We ran CCSD(T)//ωB97X-D3(BJ) on the gas-phase dissociation SiH3(NEt2) → SiH2(NEt2) + H (remark: not checked against measurements) and found that its BDE(0 K) is 3.78 eV.

When cleavage of the In(OH)–Cl bond in gas-phase InCl(OH) is calculated with B2GP-PLYP-D3(BJ)//ωB97X-D3(BJ) (remark: not checked against measurements), the BDE(0 K) is 1.90 eV.

We ran CCSD(T)//ωB97X-D3(BJ) on cleavage of the TaH₂F–F bond in gas-phase TaH₂F₂ (remark: not checked against measurements) and found that its BDE(0 K) is 6.68 eV.

When the gas-phase dissociation CHClBrI → CClBrI + H is calculated with B2GP-PLYP-D3(BJ)//ωB97X-D3(BJ) (remark: not checked against measurements), the BDE(0 K) is 3.84 eV.

We ran B2GP-PLYP-D3(BJ)//ωB97X-D3(BJ) on the gas-phase dissociation HfBr(NMe2)2 → Hf(NMe2)2 + Br (remark: not checked against measurements) and found that its BDE(0 K) is 4.58 eV.

When the gas-phase dissociation GeMeF2 → GeF2 + CH3 is calculated with CCSD(T)//ωB97X-D3(BJ) (remark: not checked against measurements), the BDE(0 K) is 0.98 eV.

We ran B2GP-PLYP-D3(BJ)//ωB97X-D3(BJ) on the gas-phase dissociation Si2F6 → SiF3 + SiF3 (parent molecule: hexafluorodisilane) (remark: not checked against measurements) and found that its BDE(0 K) is 3.62 eV.

We ran r2SCAN-D4//ωB97X-D3(BJ) on the gas-phase dissociation MoCp2(OH)2 → MoCp(OH)2 + Cp (remark: not checked against measurements; a ground state's spin is unsure) and found that its BDE(0 K) is 2.41 eV.